{"compound": "monoclinic La2Rh2Si", "space_group": "C2/c", "method": "DFT-r2SCAN", "bare Drude plasma energy [eV]": 2.52, "minimum unscreened plasma energy over polarizations [eV]": 2.21, "energy of the lowest plasmon mode [eV]": 12.13, "solar absorptivity of the opaque material [%]": 45, "daylight transmittance of a 10 nm film [%]": 23, "width of the hyperbolic frequency range [eV]": 0.00}
{"compound": "β2-Na2UF6", "method": "r2SCAN+U", "shortest U–F distance [Å]": 2.23, "shortest Na–F distance [Å]": 2.27}